Task: estimate the r²SCAN result for the (100) face of FrK₂NbO₄ in I4̄2m (16.2 Å slab).
Answer: surface energy σ 0.39 J/m^2

Q: What does GGA-PBEsol give for the (111) face of L12 AgCu₃ (8.6 Å slab)?
A: The surface energy σ is 1.37 J/m^2.

Task: estimate the DFT-LDA result for the (100) surface of Sr2Pd4As3 in I-4m2 (8.5 Å film) (remark: doubtful: it includes the strain energy of another functional's geometry).
Answer: surface energy σ 1.20 J/m^2

Task: estimate the r2SCAN+SOC result for the (110) surface of MgRhSb in F-43m (8.7 Å film) (remark: doubtful: it includes the strain energy of another functional's geometry).
Answer: surface energy σ 1.01 J/m^2

Task: estimate the DFT-LDA result for the (100) face of MgYSn₂ in I4/mmm (9.0 Å slab) (remark: doubtful: it includes the strain energy of another functional's geometry).
Answer: surface energy σ 0.94 J/m^2

Q: What does GGA-PBEsol give for the (010) face of ZrTi₄Mn in C2/m (8.9 Å slab)?
A: The surface energy σ is 1.97 J/m^2.

Q: What does DFT-LDA give for the (100) face of Sc₂InN₃ in Pmmn (9.6 Å slab) (remark: doubtful: it includes the strain energy of another functional's geometry)?
A: The surface energy σ is 2.51 J/m^2.

Q: What does BEEF-vdW give for the (100) surface of NbNi8 in I4/mmm (15.0 Å film) (remark: doubtful: it includes the strain energy of another functional's geometry)?
A: The surface energy σ is 2.37 J/m^2.

Q: What does HSE give for the (101) surface of HfO2 in P42/nmc (11.7 Å film)?
A: The surface energy σ is 1.21 J/m^2.

Task: estimate the r2SCAN+rVV10 result for the (101̄1) face of Mo₆Ni₇ in R3̄m (12.1 Å slab).
Answer: surface energy σ 3.32 J/m^2

Q: What does GGA-PBEsol give for the (010) face of iridium tetrafluoride in Fdd2 (14.3 Å slab)?
A: The surface energy σ is 0.61 J/m^2.

Q: What does optB88-vdW give for the (100) face of LaIr₂Al₂ in P4/nmm (10.7 Å slab) (remark: doubtful: it includes the strain energy of another functional's geometry)?
A: The surface energy σ is 1.68 J/m^2.

Task: estimate the r2SCAN+D4 result for the (010) face of Cd₃HgS₃Se in Cm (4.2 Å slab) (remark: doubtful: it includes the strain energy of another functional's geometry).
Answer: surface energy σ 0.38 J/m^2

Task: estimate the GGA-PBEsol result for the (100) face of LaRh₂P₂ in I4/mmm (4.1 Å slab).
Answer: surface energy σ 1.64 J/m^2

Q: What does rMS-RPBEl give for the (110) face of La₃AuGa₂ in P4/mmm (7.9 Å slab) (remark: doubtful: it includes the strain energy of another functional's geometry)?
A: The surface energy σ is 0.79 J/m^2.

Q: What does GGA-PBEsol give for the (110) surface of CoPd3 in P4/mmm (7.6 Å film)?
A: The surface energy σ is 2.03 J/m^2.

Task: estimate the GGA-PBEsol result for the (100) surface of Sc4CNO2 in I4/mmm (9.0 Å film).
Answer: surface energy σ 1.21 J/m^2

Q: What does HSE give for the (110) face of CaYAgAl in F4̄3m (5.1 Å slab) (remark: doubtful: it includes the strain energy of another functional's geometry)?
A: The surface energy σ is 0.81 J/m^2.

Q: What does EAM (force field) give for the (110) face of ZrPtCuAl in F4̄3m (4.5 Å slab)?
A: The surface energy σ is 1.69 J/m^2.

Q: What does MACE-MPA-0 (machine-learned potential) give for the (110) face of ordered Mg₀.₅Zn₀.₅La in P4/mmm (5.3 Å slab)?
A: The surface energy σ is 0.72 J/m^2.

Q: What does r2SCAN+SOC give for the (100) face of CaPtPdGa₂ in P4/nmm (4.1 Å slab)?
A: The surface energy σ is 1.09 J/m^2.

Task: estimate the SOGGA result for the (010) face of ordered Mg₀.₂₅Cd₀.₇₅Te in Cm (11.5 Å slab) (remark: doubtful: it includes the strain energy of another functional's geometry).
Answer: surface energy σ 0.26 J/m^2

Q: What does GGA-PBEsol give for the (001) face of Cu₃Nb₂O₈ in P1̄ (17.3 Å slab) (remark: not the ground state)?
A: The surface energy σ is 0.92 J/m^2.

Task: estimate the HSE result for the (100) face of Sr₂Ag₂Ga in C2/c (5.0 Å slab) (remark: doubtful: it includes the strain energy of another functional's geometry).
Answer: surface energy σ 0.54 J/m^2

Task: estimate the r²SCAN result for the (010) face of BeZnSe₂ in Pmc2₁ (6.6 Å slab).
Answer: surface energy σ 0.45 J/m^2

Q: What does r2SCAN+SOC give for the (112̄0) face of V₄InC₂Sb in P6̄m2 (7.7 Å slab) (remark: doubtful: it includes the strain energy of another functional's geometry)?
A: The surface energy σ is 1.95 J/m^2.

Q: What does r²SCAN give for the (010) face of HfTiSi in Pnma (9.1 Å slab)?
A: The surface energy σ is 2.29 J/m^2.

Q: What does GGA-PBEsol give for the (100) face of CaNi₂SiAs in I4mm (6.0 Å slab)?
A: The surface energy σ is 1.38 J/m^2.

Task: estimate the r²SCAN result for the (110) face of Au₃Ag₂ in P4/m (18.0 Å slab).
Answer: surface energy σ 1.14 J/m^2

Q: What does SevenNet-0 (machine-learned potential) give for the (100) face of Sr₂GdO₄ in Pbam (9.2 Å slab)?
A: The surface energy σ is 0.99 J/m^2.

Task: estimate the r2SCAN+SOC result for the (110) surface of Pb4SnSeTe4 in I4mm (6.4 Å film) (remark: doubtful: it includes the strain energy of another functional's geometry).
Answer: surface energy σ 0.12 J/m^2

Q: What does HSE give for the (100) face of Ru₅Ir₄ in I4/mmm (4.0 Å slab) (remark: doubtful: it includes the strain energy of another functional's geometry)?
A: The surface energy σ is 3.14 J/m^2.